Simulation summary

[GGA-PBE] CsTl3Pb4Br12 (Pm): CBM effective mass = 0.47 m₀
[r²SCAN] Zn2Cd2TeSe2S (P2): CBM effective mass = 0.12 m₀
[GGA-PBEsol] Ca2Ti2MnO8 (C2/m) (remark: doubtful): CBM effective mass = 2.94 m₀
[r²SCAN] In2Ga4As3P3 (Cm): CBM effective mass = 0.08 m₀